Simulation summary

formula  system  functional  remark  result
underdense amorphous InGaZnO₄ of density 5.24 g/cm³  O atom (bonded to 1 In, 1 Ga and 2 Zn at 1.94 to 2.20 Å), pristine structure from quench run 7  DFT-r2SCAN  such values missed their lab check; a learned potential made the glass  ¹⁷O quadrupole coupling constant (C_Q) 2.82 MHz; η (EFG) 0.48
amorphous multicomponent oxide with In, Ga and Zn cations in a mole ratio of 4:2:3  O atom (bonded to 1 In, 1 Ga and 1 Zn at 1.82 to 2.07 Å), pristine structure from quench run 3  DFT-r2SCAN  such values missed their lab check; a learned potential made the glass  ¹⁷O quadrupole coupling constant (C_Q) 4.26 MHz; η (EFG) 0.78
amorphous indium gallium oxide with an atomic In:Ga ratio of 3:1  O atom (bonded to 2 In and 1 Ga; 2.92 Å from the defect) at an O vacancy holding one H (charge -1; as H on metal; the missing O was bonded to 3 In and 1 Ga; nearest metals Ga at 1.3 Å, In at 1.7 Å, In at 2.6 Å, In at 2.6 Å and In at 3.7 Å)  HSE06 on r²SCAN geometries  such values missed their lab check; a learned potential made the glass; metals trap two of the electrons, and in HSE06 such forms are almost never as stable as charge +1  ¹⁷O quadrupole coupling constant (C_Q) 4.48 MHz
amorphous multicomponent oxide with In, Ga and Zn cations in a mole ratio of 1:1:2  O atom (bonded to 1 In, 1 Ga and 1 Zn at 1.83 to 2.07 Å), pristine structure from quench run 5  LAK on r²SCAN geometries  such values missed their lab check; a learned potential made the glass  ¹⁷O quadrupole coupling constant (C_Q) 5.31 MHz